Computed values

VB₃ in R3̄m, No. 166, (101̄1) surface, top layer B, then B and B | r2SCAN meta-GGA | outer atoms move out from slab middle (B): -0.02 Å
TlF in Pbcm, (201) surface, ending in Tl over F, Tl and F | r2SCAN+rVV10 | outer atoms move out from slab middle (Tl): -0.10 Å